Calculated properties

1. Sc2ZnGeO6 (space group R3), +1.8% shear strain between [11-20] and [1-100]: r2SCAN meta-GGA (remark: without LO-TO splitting) ω$_{max}$(Γ) 671 1/cm
2. Cd$_{2}$Hg$_{2}$ZnSe$_{5}$ (space group Imm2): PET-OMat-S (machine-learned potential) (remark: without LO-TO splitting) ω$_{max}$(Γ) 194 1/cm
3. WRu$_{3}$Si$_{4}$ (space group R3), sheared by +0.75% between the [11$\bar{2}$0] and [1$\bar{1}$00] axes: GGA-PBEsol (remark: without LO-TO splitting) ω$_{max}$(Γ) 437 1/cm
4. NaRb$_{2}$TlF$_{6}$ (space group R$\bar{3}$): SevenNet-0 (machine-learned potential) (remark: without LO-TO splitting) ω$_{max}$(Γ) 438 1/cm